DFT results

With PET-OMat-S (machine-learned potential), we obtain for SrMg2Rh4Si4 [I-42m] (at 5 GPa) a cell volume per atom of 17.3 Å3/atom.
With AM05, we obtain for intermetallic CoAg<sub>3</sub>Au<sub>3</sub>In<sub>5</sub> [No. 156] (remark: doubtful: it includes the strain energy of another functional's geometry) an E<sub>form</sub> of 0.08 eV per atom.
With r2SCAN+D3(BJ), we obtain for Sn<sub>2</sub>Ta<sub>2</sub>SSe<sub>7</sub> [No. 156] (biaxially strained by +1.6% in the (0001) plane) an out-of-plane strain normal to (0001) of -1.004 %.
With DFT (r2SCAN), we obtain for Sr3V2Se7 [I4/mmm] a net magnetization of 0.19 μB per atom.
Calculations on intermetallic MnCo [No. 221] (uniaxially strained by +3% along [001]) with MS1 yield a cell volume per atom of 11.5 Å3/atom.
Calculations on the rubidium silver hafnium selenide Rb<sub>2</sub>Ag<sub>2</sub>HfSe<sub>4</sub> [No. 21] with DFT (LDA) yield an E<sub>form</sub> of -0.96 eV per atom.
With BLYP, we obtain for disodium hexachlorostannate [No. 225] a cell volume per atom of 29.2 Å3/atom.
Calculations on SO3 [Cmcm] with HSE06+D3 yield a calculated direct band gap of 5.487 eV.